PBEsol on r2SCAN geometries predicts that substitutional tantalum on an titanium site in a-TiSi (sample mean, one value per site) (remark: not checked against measurements; a learned potential made the glass; sites were chosen for an easy hop of the host's atom) has a binding energy to a neighbouring Ti vacancy (positive if they attract) of 0.00 eV, a barrier to hop into a neighbouring Ti vacancy of 1.18 eV and an activation energy of the vacancy hop relative to Ti's own (barrier difference less binding) of 0.29 eV.
r2SCAN+rVV10 predicts that the band of the umbrella of CH3 bonded to Si (one mode per cell) at the reacting site after the step SiH3CH3(g) → SiH2CH3* + H* (at neighbouring atoms of two dimers in one row (bare Si and bare Ge)) on clean 2×1-reconstructed Si(001) surface (2.4 nm² per periodic cell) (remark: not checked against measurements; this method's intensities are noisy on Si and Ge, and weak ones by twofold or more; the product may have lower forms) has an infrared intensity (per cell, field normal to the surface) of 3.8 km/mol.
r2SCAN-D4//PBE0-D3(BJ) gives the gas-phase reaction [NbCl5]2 → 2 NbCl5 (remark: not checked against measurements) a dissociation enthalpy at 298 K of 43.2 kJ/mol.
LAK ΔSCF on r2SCAN geometries predicts that an added Al atom (bonded to 2 O at 1.77 to 1.81 Å and 2 N at 1.86 to 1.90 Å; 0.9 Å outside the electrode's outer plane) at Al on Ti's site (0.9 Å outside the electrode's outer plane) in a stack of amorphous HfO2 between TiN(001) electrodes with 5.2 more O per nm² (remark: atoms' shifts narrowly missed their lab check; one small model of the interface; the stack has a lower, rebuilt form; includes a wider rearrangement of the stack; atoms move off their sites; the oxide's binding energies are probably too high) has a core-level Al 2p binding energy (from the Fermi level, calibrated to one measured line) of 73.49 eV.
r2SCAN-D4//ωB97X-D3(BJ) predicts that gaseous TiMeCl3 (name: trichloro(methyl)titanium) (remark: not checked against measurements) has a vertical ionization energy of 10.49 eV, an adiabatic ionization energy of 9.64 eV, a vertical electron affinity of 1.39 eV, an adiabatic electron affinity of 1.91 eV and an anion vertical detachment energy of 2.27 eV.
r2SCAN ΔSCF on r2SCAN+rVV10 geometries predicts that a C atom (in C9H24HfN3; bonded to 2 H, N and C; one of 3 alike) of the adsorbed product of the step Si-H* + Hf(NEtMe)4 → Si-Hf(NEtMe)3* + HNEtMe on hydrogen-passivated Si₀.₅Ge₀.₅(100)-2×1 surface (one H on each dimer atom) (surface concentration Γ = 0.82 nm⁻²) (remark: its lab check passed, but had no case like this; one random arrangement of the alloy; the product may have lower forms) has a core-level C 1s binding energy (from the vacuum level of the adsorbate-free surface, calibrated to one measured line) of 290.84 eV.
PBEsol ΔSCF on r2SCAN geometries predicts that the tungsten–vacancy complex (WHf–VHf) in baddeleyite-type hafnium(IV) oxide (charge -2, atom: O with 2 Hf at 1.93 to 2.00 Å, 2.1 Å from the defect) (remark: such values missed their lab check) has a core-level O 1s binding-energy shift (relative to the same site in the perfect crystal) of -1.41 eV and a core-level O 1s binding-energy shift (relative to the mean over O's sites in the perfect crystal) of -1.64 eV.
rev-vdW-DF2 predicts that SiI₃CH₃ on Si-terminated tetragonal MoSi₂(112) has a zero-point energy change on adsorption of 0.01 eV, a net Bader charge on the adsorbate of 0.03 e, a work function change on adsorption (one adsorbate per 1.24 nm²) of -0.75 eV and a highest harmonic wavenumber of the adsorbate of 3040 cm-1.
r2SCAN+rVV10 predicts that (1-ethyl-1,4-cyclohexadiene)(ethylbenzene)ruthenium adsorbed on amorphous SiO2 with 4.1 OH per nm² (1.45 nm² cell) (remark: one patch of a glass that a learned potential made; the reference surface relaxed to a lower form; the slab has a lower form) has a change in the cell's dipole moment on adsorption (positive if its positive end points outward) of -0.19 e Å, a zero-point correction to the adsorption energy of 0.06 eV and a harmonic entropy of adsorption (250 °C, 1 bar) of -208 J/(mol K).
r2SCAN-D4//PBE0-D3(BJ) gives the gas-phase reaction SiH3Br → SiH2Br + H a bond dissociation enthalpy at 298 K of 360.9 kJ/mol.
PBEsol + Boltzmann transport with a constant mean free path gives CaZnSi (space group P6₃/mmc) (r2SCAN-relaxed structure) (remark: not checked against measurements) a transverse orbital magnetoresistance Δρ/ρ (averaged over three axes, with field times mean free path at 100 T nm) of 1.4 %, a transverse orbital magnetoresistance Δρ/ρ (averaged over three axes, with field times mean free path at 1000 T nm) of 81 %, a longitudinal orbital magnetoresistance Δρ/ρ (averaged over three axes, with field times mean free path at 100 T nm) of 0.23 % and a longitudinal orbital magnetoresistance Δρ/ρ (averaged over three axes, with field times mean free path at 1000 T nm) of 4.8 %.
PBEsol + dilute-defect thermodynamics predicts that a silicon vacancy defect (VSi) in dizirconium silicide (Zr₂Si) (space group I4/mcm) (remark: the same calculation in r2SCAN missed its lab check on diffusion in compounds) has an effective (Arrhenius) formation energy at 300 °C (stoichiometric crystal) of 2.44 eV, an effective (Arrhenius) formation energy at 300 °C (0.2 at.% excess Si) of 4.06 eV and an effective (Arrhenius) formation energy at 300 °C (0.2 at.% excess Zr) of 0.40 eV.